First-principles data

With HSE06+D3, we obtain for C2As2F12N2Te4 [P21/c] (at 2 GPa) (remark: doubtful) a hole effective mass m_h* harmonically averaged over directions of 3.440 m₀.
Calculations on Sr2ZnO3 [P-3m1, #164] with DFT (PBEsol) (remark: doubtful) yield a hole effective mass m_h* harmonically averaged over directions of 1.141 m₀.
Calculations on KAg2AuS2 [C2/c, #15] with DFT (PBEsol) yield a hole effective mass m_h* harmonically averaged over directions of 0.471 m₀.
With rev-vdW-DF2, we obtain for Ge2SeTe [Pmn21, #31] (remark: doubtful: the gap is so narrow that the bands may be inverted) a hole effective mass m_h* harmonically averaged over directions of 0.262 m₀.
With DFT (r2SCAN), we obtain for Mg2HgSe2Te [Cmc21, #36] a hole effective mass m_h* harmonically averaged over directions of 0.432 m₀.
With r²SCAN+D4, we obtain for sulfuric anhydride (SO3) [P21/c, #14] a hole effective mass m_h* harmonically averaged over directions of 3.444 m₀ and a median of the energy distribution of optical transitions of 11.62 eV.
With HSE06+D3, we obtain for CB4Cl6O [R3m, #160] ([0001], [11-20] shear strain component = +1.5%) (remark: doubtful) a hole effective mass m_h* harmonically averaged over directions of 4.309 m₀.
Calculations on MgCdSn2O4 [Pmm2, #25] with r²SCAN+D3(BJ) yield a hole effective mass m_h* harmonically averaged over directions of 0.769 m₀ and a median of the energy distribution of optical transitions of 3.111 eV.
With DFT (LDA), we obtain for C24H15F6O8BiS8 [P-1] a hole effective mass m_h* harmonically averaged over directions of 1.727 m₀.
Calculations on NaAgI6 [P-1, #2] (ε_biax = +1.5% in the (001) plane, all other strains zero) with DFT (r2SCAN) (remark: doubtful) yield a hole effective mass m_h* harmonically averaged over directions of 0.966 m₀.
With r²SCAN+rVV10, we obtain for hexagonal strontium nickelate (at p = 3 GPa) a hole effective mass m_h* harmonically averaged over directions of 3.508 m₀.
With DFT (LDA), we obtain for PdTe2Br6 [P-1] a hole effective mass m_h* harmonically averaged over directions of 1.505 m₀.